crystal; space group; method; volume [Å³ per atom]
Hf6FeAs2; P-62m; r2SCAN+rVV10; 18
Al2Mg2N4Sr; Cm, no. 8; GGA-PBEsol; 12
Pd6Ag5Bi; Cmmm; PET-OMat-S (machine-learned potential); 17
Fe4Pd5; I4/mmm, no. 139; MEAM (force field); 14